First-principles data

- Ge-doped MgZnO<sub>2</sub> (Pmc2₁) with 3.12% of the Zn sites replaced by Ge (6.6×10²⁰ cm⁻³), ordered alloy, periodic array of neutral dopants, at the undoped r2SCAN lattice, second-lowest competing form, site symmetry m: r²SCAN (remark: not checked against measurements) energy relative to the preferred form with site symmetry m 0.15 eV, average distance from Ge to its nearest neighbors 2.096 angstrom, shortest distance from Ge to an atom in its first coordination shell 2.009 angstrom, longest first-neighbour distance around the germanium atom 2.175 angstrom, Ge offset from the regular lattice position 0.11 angstrom
- monoclinic ZrO<sub>2</sub>, nitrogen on the oxygen site neighboring niobium on the zirconium site, charge +1, spin 1/2, on the O site with 3 Zr at a mean 2.09 Å, about C1 symmetry, nucleus: Zr with 6 O at 2.06 to 2.25 Å and 1 N at 2.19 Å, 2.19 Å from the atom with the most spin: HSE (remark: hardly checked against measurements for such a metal; this charge is never the stable one; the isotropic part is numerically unsure by about 3 MHz; the isotropic part lacks core polarization) ⁹¹Zr principal hyperfine coupling constant of smallest magnitude 8.89 MHz, intermediate-magnitude principal value of the ⁹¹Zr hyperfine tensor 12.2 MHz, zirconium-91 principal hyperfine coupling (largest in magnitude) 12.9 MHz
- reaction Si2H6* → SiH3SiH2* + H* on Si-terminated IrSi(011) (axes b < a < c) precovered with 4.4 PF3 per nm², 1.57 nm² cell: RPBE//rev-vdW-DF2 (remark: the saddle has no imaginary mode on a rigid slab; it binds differently on the clean surface; the top lies below the separated reactants or products) change in apparent activation energy relative to the clean surface, both measured from the gas phase 0.30 eV
- hydroxylated m-HfO<sub>2</sub>(-111) with terminal and bridging OH coverages of 2.3 and 2.3 nm⁻², surface Hf atom (bonded to 6 O, and to Si of the adsorbate; 1.8 Å below the adsorbate-free surface's top heavy atom) beside intact adsorbed SiF2, coverage 0.76 per nm²: PBEsol ΔSCF on r²SCAN+rVV10 geometries (remark: its lab check passed, but had no case like this; its calibration, in a metal, may not carry over; less sure for a transition metal in a compound) Hf 4f7/2 binding energy (referenced to the vacuum level of the adsorbate-free surface, calibrated to one measured line) 20.85 eV
- HF<sub>2</sub>⁻-mediated Si–N bond breaking in the Si(NH<sub>2</sub>)<sub>3</sub>-NH<sub>2</sub> cluster model of silicon nitride in water, 4 further explicit waters, etchant at 1 mol/L, associative path: r²SCAN-D4/SMD//B3LYP-D4 (remark: this method missed its lab check; the change with temperature is unreliable; ωB97M-V's Si-N barriers are far below those from measured etch rates) log10 of the pseudo-first-order Eyring rate constant per bond in s⁻¹ at 80 °C and 1 mol/L etchant 7.6
- β-Si<sub>3</sub>N<sub>4</sub>(0001) surface with 6.0 NH<sub>2</sub> groups and 6.0 NH groups per nm², etch step (*N)2GeF2 + HCl(g) → (*N)GeClF2 + *NH (HCl breaking the Ge-N back bond; once the site has reacted with 1 HF; Ge in place of the reacting Si atom; the site also has a dative bond to *NH2), 1.50 nm² cell: r²SCAN+rVV10 (remark: not checked against measurements; a proton is already shared or passed in the adsorbed state) E<sub>ads</sub> = E(surface + reactant) − E(surface) − E(reactant) -1.17 eV
- reaction Zr(CH3)2(Cp)* → Zr(CH3)2* + (Cp)* on Al-terminated D023-ZrAl3(110): optB88-vdW//rev-vdW-DF2 (remark: the same calculation in rev-vdW-DF2 missed its lab check; a much lower path may exist; DFT didn't follow the whole path) barrier height from the adsorbed reactant to the transition state 1.95 eV
- aqueous [Ge(H2PO4)(H2O)3]⁺, seesaw, singlet, ligand bound by 1 phosphoryl O, protonated at phosphoryl O ×2; ligand, in any protonation state: phosphate: B3LYP-D4/C-PCM with no outer waters r(O–H) for the most positive H 0.975 angstrom, vibrational zero-point energy 296.7 kJ mol⁻¹, number of atoms directly bonded to the germanium atom 4
- hydroxylated w-ZnO(0001) with a bridging OH coverage of 5.6 nm⁻², C atom (in C4H12GaN2; bonded to 3 H and N; C-N 1.47 Å; one of 2 alike) of the adsorbed product of the step O-H* + Ga(NMe2)3 → O-Ga(NMe2)2* + HNMe2, coverage 0.92 per nm²: HSE06 ΔSCF on r²SCAN+rVV10 geometries (remark: not checked against measurements; the slab has an unscreened polarization field; the product may have lower forms) core-level C 1s binding-energy shift (relative to C bonded to 3 H and N in gaseous Ga(NMe2)3) -2.25 eV
- an N vacancy near the interface of Si3N4 on GaN(1-100), 6.3 Å into the GaN from interface 2, at a site bonded to 4 Ga, Fermi level at the VBM of GaN, against N2 molecules: HISS (remark: one site in one model; not checked against measurements) E<sub>form</sub>(q = +1) 1.12 eV, E<sub>form</sub>(q = 0) 4.64 eV, E<sub>form</sub>(q = -1) 8.23 eV
- HfSiO<sub>4</sub> (I4<sub>1</sub>/amd, no. 141), nitrogen on the oxygen site neighboring a silicon antisite on the hafnium site, charge +3, atom: Si with 4 O at 1.65 to 1.98 Å and 1 N at 1.85 Å, part of the defect: r²SCAN Si Bader charge q (ground state) 3.17 e, Si Bader charge variation ΔQ with respect to the perfect lattice -0.02 e
- amorphous HfO<sub>2</sub> on an amorphous InGa<sub>3</sub>Zn<sub>2</sub>O<sub>8</sub> substrate, model's 7 O atoms bonded to two Hf and one Zn in the amorphous HfO2 in a stack: PBEsol on HSE06 geometries (remark: atoms' shifts narrowly missed their lab check; one small model of the interface) mean initial-state O 1s binding energy shift relative to the average in the amorphous HfO<sub>2</sub> interior 0.16 eV, lowest initial-state O 1s BE shift with respect to the average line position inside the a-HfO<sub>2</sub> -0.04 eV, maximum initial-state O 1s core-level shift relative to the mean line inside the amorphous HfO<sub>2</sub> 0.49 eV